DFT results

In2AlP2As (P3m1) ((0001)-plane biaxial strain: -4.5%, cell clamped out of plane) was studied in M06, where its calculated smallest direct gap equals 2.544 eV.